Calculated properties

[PBEsol ΔSCF on r²SCAN+rVV10 geometries] Si3N4(0001) (β phase, NH2: 6.0 nm⁻², NH: 6.0 nm⁻²), O atom (bonded to H and C; accepting an H bond from N, donating an H bond to O) of intact adsorbed hexafluoroacetylacetone (enol), surface coverage 0.67 nm⁻² (remark: its lab check passed, but had no case like this; at best metastable, as a reacted form is lower): core-level O 1s binding energy (from the vacuum level of the adsorbate-free surface, calibrated to one measured line) = 536.01 eV
[HSE06 ΔSCF on r²SCAN+rVV10 geometries] α-cristobalite SiO2(101) surface with 4.9 single silanol groups per nm², surface O atom (bonded to Si, and to Hf of the adsorbate; 0.3 Å below the adsorbate-free surface's top heavy atom) beside the adsorbed product of the step O-Hf(NEt2)3* → O-HfH(NEt2)2* + EtN=CHMe (earlier: Hf(NEt2)4 binds at O-H and loses NEt2 as HNEt2), surface coverage 0.61 nm⁻² (remark: its lab check passed, but had no case like this; the product may have lower forms): core-level O 1s binding energy (from the vacuum level of the adsorbate-free surface, calibrated to one measured line) = 536.46 eV, core-level O 1s binding-energy shift (relative to the substrate's own line) = -1.49 eV
[PBEsol ΔSCF on r²SCAN+rVV10 geometries] OH-terminated amorphous InGaZnO4 (6.9 OH nm⁻²), surface O atom (bonded to 2 H and In; donating an H bond to O; 0.2 Å above the adsorbate-free surface's top heavy atom) beside intact adsorbed SiHCl3, surface coverage 0.86 nm⁻² (remark: its lab check passed, but had no case like this; one small patch, and a learned potential made the glass; the surface is metastable, as it has a lower form; at best metastable, as a reacted form is lower; a bond of the surface opens): core-level O 1s binding energy (from the vacuum level of the adsorbate-free surface, calibrated to one measured line) = 538.41 eV, core-level O 1s binding-energy shift (relative to the substrate's own line) = 3.76 eV
[r²SCAN ΔSCF on r²SCAN+rVV10 geometries] bare monoclinic HfO2(-111), surface O atom (bonded to 2 Hf, and to Zn of the adsorbate; level with the adsorbate-free surface's top heavy atom) beside intact adsorbed ZnEt2, coverage 0.76 per nm² (remark: its lab check passed, but had no case like this): core-level O 1s binding energy (from the vacuum level of the adsorbate-free surface, calibrated to one measured line) = 534.61 eV, core-level O 1s binding-energy shift (relative to the substrate's own line) = -0.87 eV, initial-state part of the O 1s shift (relative to the substrate's own line) = -0.93 eV, final-state (screening) part of the O 1s shift (relative to the substrate's own line) = 0.06 eV
[RPBE ΔSCF on r²SCAN+rVV10 geometries] pristine CoSi2(111) terminated by a complete Si–Co–Si triple layer, O atom (bonded to C, and to Si of the surface; O-C 1.39 Å, O-surface Si 1.75 Å) of intact adsorbed W(CO)6, surface coverage 0.91 nm⁻² (remark: its lab check passed, but had no case like this; partly dissociated, with a bond stretched by over 18%; at best metastable, as a reacted form is lower): core-level O 1s binding energy (from the Fermi level, calibrated to one measured line) = 530.95 eV
[r²SCAN ΔSCF on r²SCAN+rVV10 geometries] clean AlN(10-10), O atom (bonded to H and O; donating an H bond to N) of intact adsorbed H2O2, surface coverage 1.08 nm⁻² (remark: its lab check passed, but had no case like this; at best metastable, as a reacted form is lower; less sure, as electrons probably drifted into a level that the hole pulls down): core-level O 1s binding energy (from the vacuum level of the adsorbate-free surface, calibrated to one measured line) = 537.29 eV
[r²SCAN ΔSCF on r²SCAN+rVV10 geometries] amorphous Al2O3 with 7.2 OH per nm², surface O atom (bonded to H and 2 Al; donating an H bond to O; 2.5 Å below the adsorbate-free surface's top heavy atom) beside intact adsorbed TiF4, coverage 0.90 per nm² (remark: its lab check passed, but had no case like this; one small patch, and a learned potential made the glass; the surface is metastable, as it has a lower form; partly dissociated, with a bond stretched by over 18%; a bond of the surface opens): core-level O 1s binding energy (from the vacuum level of the adsorbate-free surface, calibrated to one measured line) = 538.13 eV, core-level O 1s binding-energy shift (relative to the substrate's own line) = 2.10 eV, initial-state part of the O 1s shift (relative to the substrate's own line) = 1.43 eV, final-state (screening) part of the O 1s shift (relative to the substrate's own line) = 0.67 eV
[HSE06 ΔSCF on r²SCAN+rVV10 geometries] Si(100)-(2×1) with the dangling bond of every dimer atom saturated by one H, O atom (in CH3O; bonded to C, and to Si of the surface) of reacted HCHO (turned into CH3O (with H from the slab, on Si)), surface coverage 0.85 nm⁻² (remark: other products may be lower): core-level O 1s binding energy (from the vacuum level of the adsorbate-free surface, calibrated to one measured line) = 536.33 eV
[PBEsol ΔSCF on r²SCAN+rVV10 geometries] Mo(110) with half a monolayer of O adsorbed at three-fold hollows in a (2×1) pattern, surface O atom (bonded to 3 Mo, and to Si of the adsorbate; 0.3 Å above the adsorbate-free surface's top heavy atom) beside the adsorbed product of the step SiMe3(NMe2) → SiMe3* + NMe2*, surface coverage 0.89 nm⁻² (remark: its lab check passed, but had no case like this; the product may have lower forms): core-level O 1s binding energy (from the Fermi level, calibrated to one measured line) = 531.55 eV
[PBEsol ΔSCF on r²SCAN+rVV10 geometries] Ru(0001) slab with an ordered (2×2) overlayer of O adatoms in threefold hcp positions (¼ monolayer), O atom (in CO; bonded to C) of reacted COS (split into CO (on Ru) and S (on Ru)), surface coverage 0.99 nm⁻² (remark: its lab check passed, but had no case like this; other products may be lower): core-level O 1s binding energy (from the Fermi level, calibrated to one measured line) = 531.89 eV
[RPBE ΔSCF on r²SCAN+rVV10 geometries] clean TiN(100), O atom (bonded to C, and to Ti of the surface; O-C 1.24 Å, O-surface Ti 2.10 Å) of intact adsorbed W(CO)6, surface coverage 0.86 nm⁻² (remark: its lab check passed, but had no case like this): core-level O 1s binding energy (from the Fermi level, calibrated to one measured line) = 531.66 eV
[r²SCAN ΔSCF on r²SCAN+rVV10 geometries] hydroxylated monoclinic ZrO2(-111), with 4.5 bridging OH per nm², surface O atom (bonded to H and Zr; accepting an H bond from O; 0.8 Å above the adsorbate-free surface's top heavy atom) beside intact adsorbed MeOH, coverage 0.75 per nm² (remark: its lab check passed, but had no case like this; a bond of the surface opens): core-level O 1s binding energy (from the vacuum level of the adsorbate-free surface, calibrated to one measured line) = 535.88 eV, core-level O 1s binding-energy shift (relative to the substrate's own line) = 1.22 eV, initial-state part of the O 1s shift (relative to the substrate's own line) = -0.05 eV, final-state (screening) part of the O 1s shift (relative to the substrate's own line) = 1.27 eV
[PBEsol ΔSCF on r²SCAN geometries] m-HfO2(010) between two W(110) contacts (5.6 extra O/nm²), O atom (bonded to 4 Hf at 2.12 to 2.39 Å; 3.5 Å from the defect's centre; 4.1 Å into the monoclinic HfO2(010) from the electrode's outer plane) at N on O's site (1.7 Å into the monoclinic HfO2(010) from the electrode's outer plane) in a stack (remark: atoms' shifts narrowly missed their lab check; one small model of the interface; the oxide's binding energies are probably too high): core-level O 1s binding energy (from the Fermi level, calibrated to one measured line) = 531.48 eV
[HSE06 ΔSCF on r²SCAN+rVV10 geometries] (2×1)-reconstructed Si0.5Ge0.5(100) with each dimer atom capped by a single H, O atom (bonded to 2 Si of the surface) of reacted RuO4 (split into O3Ru (on Ge and Si) and O (on Si)), surface coverage 0.82 nm⁻² (remark: its lab check passed, but had no case like this; one random arrangement of the alloy; other products may be lower): core-level O 1s binding energy (from the vacuum level of the adsorbate-free surface, calibrated to one measured line) = 535.69 eV
[HSE06 ΔSCF on r²SCAN+rVV10 geometries] fluorinated anatase TiO2(101), with 5.2 terminal F and 5.2 bridging F per nm² (remark: its lab check passed, but had no case like this): core-level O 1s binding energy (interior line, about 8 Å deep, from the vacuum level, calibrated to one measured line) = 537.54 eV
[r²SCAN ΔSCF] amorphous HfO2 film with TiN(001) top and bottom electrodes, O atom (bonded to 1 Al at 1.84 Å and 2 Hf at 2.01 to 2.15 Å; bonded to the added Al; 4.4 Å into the amorphous HfO2 from the electrode's outer plane) at Al on N's site (2.6 Å into the amorphous HfO2 from the electrode's outer plane) in a stack (remark: atoms' shifts narrowly missed their lab check; one small model of the interface; the stack has a lower, rebuilt form; includes a wider rearrangement of the stack; atoms move off their sites; the oxide's binding energies are probably too high): core-level O 1s binding energy (from the Fermi level, calibrated to one measured line) = 531.96 eV
[r²SCAN ΔSCF on r²SCAN+rVV10 geometries] clean W(110), O atom (bonded to 3 W of the surface) of reacted N2O (split into N2 (on W) and O (on W)), surface coverage 0.88 nm⁻² (remark: its lab check passed, but had no case like this; other products may be lower): core-level O 1s binding energy (from the Fermi level, calibrated to one measured line) = 530.53 eV